DFT results

ordered W0.25Mo0.75 (P4/mmm, #123) by r²SCAN → resistivity times mean free path along worst axis 7.68 ×10⁻¹⁶ Ω m²
intermetallic NiAl3 (Cmcm, #63) by r²SCAN → resistivity times mean free path along worst axis 14.9 ×10⁻¹⁶ Ω m²